Calculated properties

Q: What does PET-OMAD-S (machine-learned potential) give for YSc2Hf3C3N3 [Cm]?
A: The K<sub>0</sub> is 201 GPa.

Q: What does r2SCAN give for a Bi dopant on a Ga site (Bi<sub>Ga</sub>) in wurtzite gallium mononitride [P6<sub>3</sub>mc] (sublattice concentration 1/18)?
A: The a-axis lattice constant is 3.216 Å, the cell length c is 5.263 Å, the mean dopant–neighbour distance over the 4 closest atoms is 2.282 Å and the per-atom volume change ΔV/V<sub>0</sub> is 3.668 %.

Task: estimate the r2SCAN result for a neutral Ca vacancy (V<sub>Ca</sub>) in Ca<sub>2</sub>Au<sub>4</sub>AgAl<sub>3</sub> [P-4m2] (30-atom cell, chemical potentials of the pure elements).
Answer: E<sub>f</sub> 3.2 eV

Q: What does HISS give for an IrAsTe(001) slab [P2<sub>1</sub>3] (d<sub>slab</sub> = 12.3 Å)?
A: The ionization energy is 5.4 eV.

Q: What does PBEsol+U give for alpha-calcium pentafluoroaluminate [C2/c]?
A: The computed energy gap is 7.1 eV.

Q: What does HSE06 give for MgY<sub>3</sub>Ir<sub>3</sub>Zn<sub>2</sub> [Amm2] (remark: doubtful: it includes the strain energy of another functional's geometry)?
A: The E<sub>form</sub> is -0.7 eV/atom.

Q: What does r2SCAN give for the (001) surface of CsKO [C2/m] (13.5 Å film)?
A: The computed min. direct gap is 0.964 eV.

Task: estimate the HISS result for a P dopant on an O site (P<sub>O</sub>) (5-fold site) in perovskite YTiO<sub>3</sub> (sublattice concentration 1/24) (remark: doubtful).
Answer: computed widest DOS gap near the Fermi level E<sub>F</sub> 1.771 eV
Experiment gives undoped YTiO3 (Pnma) a band gap of 1.0 eV (Mott gap, approximate).

Q: What does PBEsol give for a Sn dopant on a Ga site (Sn<sub>Ga</sub>) in Ti<sub>2</sub>GaN [P6<sub>3</sub>/mmc] (sublattice concentration 1/8)?
A: The electronic DOS in a window of about ±0.4 eV centered on the Fermi energy is 0.444 states/eV per atom.

Task: estimate the r2SCAN result for an Ir dopant on an Al site (Ir<sub>Al</sub>) (11-fold site) in Cu<sub>2</sub>Al<sub>3</sub> [P-3m1] (sublattice concentration 1/18).
Answer: a-axis lattice constant 4.116 Å, cell length c 4.947 Å, mean dopant–neighbour distance over the 11 closest atoms 2.647 Å and per-atom volume change ΔV/V<sub>0</sub> -0.232 %

Q: What does HSE06 give for Co<sub>2</sub>Pt<sub>3</sub>NiCuAu [P-1]?
A: The electronic DOS in a window of about ±0.4 eV centered on the Fermi energy is 0.297 states/eV per atom, the spin polarization ratio near the Fermi energy is -19.13 % and the largest on-site spin moment is 2.277 Bohr magnetons.

Task: estimate the SCAN+rVV10 result for tetragonal Ag2 Be1 Se4 Sn1 [I-4, no. 82].
Answer: hole effective mass (harmonic mean over directions) 0.305 mₑ